{"formula": "WMoCr", "case": "(100)-oriented slab, thickness ≈ 9 Å, indices referred to the ordered cell, V substituted for the outermost Cr", "xc": "r²SCAN", "computed electronic band gap [eV]": 0.00}
{"formula": "La4RuIr", "sg": "Cmmm", "case": "(100) surface, 14.1 Å film", "xc": "HISS+SOC", "computed electronic band gap [eV]": 0.00}
{"formula": "monoclinic Ba₂Zr₃O₈", "sg": "C2/m", "case": "(110) surface, 17.2-Å-thick slab", "xc": "HSE06", "computed electronic band gap [eV]": 4.99}
{"formula": "NbW4Mo5", "sg": "P4/mmm", "xc": "r²SCAN", "computed electronic band gap [eV]": 0.00}
{"formula": "orthorhombic SrAg₂AlSe₄", "sg": "I222", "xc": "HSE06", "computed electronic band gap [eV]": 0.00}
{"formula": "rhombohedral Zr₃TaSe₈", "sg": "R-3m", "case": "2D sheet, N = 2 layers", "xc": "HSE06+D3(BJ)", "computed electronic band gap [eV]": 0.00}
{"formula": "monoclinic Nb₂Sn₃S₁₀", "sg": "C2/m", "case": "2D sheet, 1 layer thick", "xc": "HISS", "remark": "doubtful: differences from other cells or methods may come from unequal k-meshes, smearings or other settings", "computed electronic band gap [eV]": 0.52}
{"formula": "Rb2ZnAsH", "sg": "P21/m", "case": "(010) surface, 8.4 Å film", "xc": "HSE06", "computed electronic band gap [eV]": 1.56}